TlH3Cl6 (R3m); HSE; calculated band gap: 3.02 eV
LaGa (Pm-3m, No. 221); r²SCAN; elastic constant (C11): 80.5 GPa; elastic constant (C12): 44.6 GPa; elastic constant (C44): 43.9 GPa